First-principles data

Task: estimate the PBEsol+DMFT at 600 K with a fixed double counting, paramagnetic result for Co$_{3}$Ni$_{3}$Pt$_{2}$ (No. 166) (double counting: fixed, kelvin: 600).
Answer: paramagnet's gap by DMFT 0.0 eV, mass enhancement by DMFT 2.4, electronic heat capacity coefficient γ by DMFT, per formula unit 139.4 mJ/(mol K²), paramagnet's largest lasting local moment along one axis by DMFT 1.1 μB and largest instantaneous local moment along one axis by DMFT 1.75 μB

Q: What does PBEsol+DMFT at 600 K, paramagnetic give for Sr2CrRuO6 (I4/m) (double counting: following, kelvin: 600)?
A: The paramagnet's gap by DMFT is 1.3 eV, the paramagnet's largest lasting local moment along one axis by DMFT is 2.8 μB and the largest instantaneous local moment along one axis by DMFT is 3.01 μB.